Computed values

the reaction AlH2(iPr-amd)* → AlH(iPr-amd)* + H* on Al-terminated NiAl(100) (iPr-amd: N,N'-diisopropylacetamidinate) was studied in harmonic transition-state theory on optB88-vdW//rev-vdW-DF2 (remark: the same calculation in rev-vdW-DF2 missed its lab check on barriers; the barrier may be far too high, as the path may not begin at the reactant's lowest pose), where its 200 °C forward rate constant, log10(k/s⁻¹) equals 7.7, its 300 °C forward rate constant, log10(k/s⁻¹) equals 8.7, its 400 °C forward rate constant, log10(k/s⁻¹) equals 9.4, its log10 of the backward rate constant in site⁻¹ s⁻¹ at 300 °C and unit coverages equals 6.5 and its log10 of the reaction probability per gas-surface collision at 300 °C equals 0.0.

Within harmonic transition-state theory on optB88-vdW//rev-vdW-DF2, IrCl* dissociation to Ir* and Cl* on Ir(111) at a preadsorbed N coverage of 3.9 nm⁻² (lateral cell area: 1.03 nm²) (remark: the same calculation in rev-vdW-DF2 missed its lab check on clean surfaces' barriers) is found to have a 200 °C forward rate constant, log10(k/s⁻¹) of -1.8, a 300 °C forward rate constant, log10(k/s⁻¹) of 0.7, a 400 °C forward rate constant, log10(k/s⁻¹) of 2.5 and a log10 of the backward rate constant in site⁻¹ s⁻¹ at 300 °C and unit coverages of 9.9.

Within harmonic transition-state theory on optB88-vdW//rev-vdW-DF2, Rh(CH2CHCH2)(CO)2* → Rh(CH2CHCH2)(CO)* + CO* on NH/Rh(111) (NH precoverage = 6.0 nm⁻²) (lateral cell area: 1.01 nm²) (remark: the same calculation in rev-vdW-DF2 missed its lab check on clean surfaces' barriers; the layer rearranges into a higher form than its reference, and a lower one may exist; may be too fast, as any rise to the separated fragments isn't counted) is found to have a 200 °C forward rate constant, log10(k/s⁻¹) of 11.5, a 300 °C forward rate constant, log10(k/s⁻¹) of 11.8, a 400 °C forward rate constant, log10(k/s⁻¹) of 12.0 and a log10(s_r) at 300 °C, with s_r the reactive sticking coefficient without blocking by the layer of 0.0.

the reaction Ru(acac)3* → Ru(acac)2* + acac* on Al-terminated RuAl(100) precovered with 22.3 Ru per nm² (1.61 nm² cell, acac: acetylacetonate) was studied in harmonic transition-state theory on RPBE//rev-vdW-DF2 (remark: the barrier may be too high, as the path starts above the reactants' lowest state; the search may have missed a lower arrangement of the layer; only an estimate, as no saddle converged; may be too fast, as any rise to the separated fragments isn't counted), where its 200 °C forward rate constant, log10(k/s⁻¹) equals 13.0, its 300 °C forward rate constant, log10(k/s⁻¹) equals 13.1, its 400 °C forward rate constant, log10(k/s⁻¹) equals 13.1 and its log10 of the reaction probability per gas-surface collision at 300 °C equals 0.0.

Al(CH3)3* dissociation to Al(CH3)2* + CH3* on Ru(0001) with 2.5 acac/nm² preadsorbed (1.59 nm² cell, acac: acetylacetonate) was studied in harmonic transition-state theory on optB88-vdW//rev-vdW-DF2 (remark: the same calculation in rev-vdW-DF2 missed its lab check on clean surfaces' barriers; an adsorbed state may be short-lived; the barrier may be too low, as DFT didn't follow the whole path; the saddle is mainly another motion than the bond's breaking; may be too fast, as any rise to the separated fragments isn't counted), where its 200 °C forward rate constant, log10(k/s⁻¹) equals 8.5, its 300 °C forward rate constant, log10(k/s⁻¹) equals 9.1 and its 400 °C forward rate constant, log10(k/s⁻¹) equals 9.6.

Within harmonic transition-state theory on optB88-vdW//rev-vdW-DF2, the reaction NiCp(NO)* → Ni(cyclo[CCHCHCHCH])(NO)* + H* on Si-terminated NiSi2(111) precovered with 5.2 CH3 per nm² (lateral cell area: 1.15 nm²) (remark: the same calculation in rev-vdW-DF2 missed its lab check on clean surfaces' barriers; may be too fast, as any rise to the separated fragments isn't counted) is found to have a 200 °C forward rate constant, log10(k/s⁻¹) of -0.6, a 300 °C forward rate constant, log10(k/s⁻¹) of 2.1, a 400 °C forward rate constant, log10(k/s⁻¹) of 4.0 and a log10(s_r) at 300 °C, with s_r the reactive sticking coefficient without blocking by the layer of -5.3.

the elementary step MoOCl3* → MoCl3* + O* on Zn-covered Mo(110) with 14.3 preadsorbed Zn atoms per nm² (lateral cell area: 1.12 nm²) was studied in harmonic transition-state theory on optB88-vdW//rev-vdW-DF2 (remark: the same calculation in rev-vdW-DF2 missed its lab check on clean surfaces' barriers; may be too fast, as any rise to the separated fragments isn't counted), where its 200 °C forward rate constant, log10(k/s⁻¹) equals -4.6, its 300 °C forward rate constant, log10(k/s⁻¹) equals -1.5, its 400 °C forward rate constant, log10(k/s⁻¹) equals 0.6 and its log10 of the reaction probability per gas-surface collision at 300 °C equals -3.8.

CNH2* → CNH* + H* on η2-CuAl(001) (Al/Cu-terminated, axis convention b < c < a) was studied in harmonic transition-state theory on rev-vdW-DF2 (remark: this method missed its lab check on barriers), where its 200 °C forward rate constant, log10(k/s⁻¹) equals 1.8, its 300 °C forward rate constant, log10(k/s⁻¹) equals 3.8, its 400 °C forward rate constant, log10(k/s⁻¹) equals 5.3 and its log10 of the backward rate constant in site⁻¹ s⁻¹ at 300 °C and unit coverages equals 2.6.

the reaction Al(CH3CH(CH2)CH3)3* → Al(CH3CH(CH2)CH3)2* + CH3CH(CH2)CH3* on Al/Cu-terminated θ-CuAl2(101) was studied in harmonic transition-state theory on optB88-vdW//rev-vdW-DF2 (remark: the same calculation in rev-vdW-DF2 missed its lab check on barriers), where its 200 °C forward rate constant, log10(k/s⁻¹) equals 10.8, its 300 °C forward rate constant, log10(k/s⁻¹) equals 10.9, its 400 °C forward rate constant, log10(k/s⁻¹) equals 11.1, its log10 of the backward rate constant in site⁻¹ s⁻¹ at 300 °C and unit coverages equals 5.9 and its log10 of the reaction probability per gas-surface collision at 300 °C equals 0.0.

the reaction SiClN(CH3)2* → N(CH3)2* + SiCl* on Co/Si-terminated CoSi2(110) was studied in harmonic transition-state theory on optB88-vdW//rev-vdW-DF2 (remark: the same calculation in rev-vdW-DF2 missed its lab check on barriers), where its 200 °C forward rate constant, log10(k/s⁻¹) equals 8.5, its 300 °C forward rate constant, log10(k/s⁻¹) equals 9.4, its 400 °C forward rate constant, log10(k/s⁻¹) equals 10.0 and its log10 of the backward rate constant in site⁻¹ s⁻¹ at 300 °C and unit coverages equals 4.2.

Within harmonic transition-state theory on rev-vdW-DF2, the reaction Ti(Cp)* + H* → Ti* + CpH* on Si/Ti-terminated C54-TiSi2(131) (axes a < b < c) (remark: this method missed its lab check on barriers; only an estimate, as no saddle converged) is found to have a log₁₀(k_1/s⁻¹), forward step, per site with θ = 1 for each adsorbed reactant, T = 200 °C of -14.1, a log₁₀(k_1/s⁻¹), forward step, per site with θ = 1 for each adsorbed reactant, T = 300 °C of -9.2, a log₁₀(k_1/s⁻¹), forward step, per site with θ = 1 for each adsorbed reactant, T = 400 °C of -5.9 and a log10 of the backward rate constant in site⁻¹ s⁻¹ at 300 °C and unit coverages of 5.3.

the reaction Mo((CH3)3CN)2(CH3NCH2)(N(CH3)2)* → Mo((CH3)3CN)2(N(CH3)2)* + CH3NCH2* on Mo/Si-terminated tetragonal MoSi2(110) was studied in harmonic transition-state theory on rev-vdW-DF2 (remark: this method missed its lab check on barriers; the barrier may be too low, as DFT didn't follow the whole path), where its 200 °C forward rate constant, log10(k/s⁻¹) equals 8.7, its 300 °C forward rate constant, log10(k/s⁻¹) equals 9.5, its 400 °C forward rate constant, log10(k/s⁻¹) equals 10.1 and its log10 of the backward rate constant in site⁻¹ s⁻¹ at 300 °C and unit coverages equals -3.2.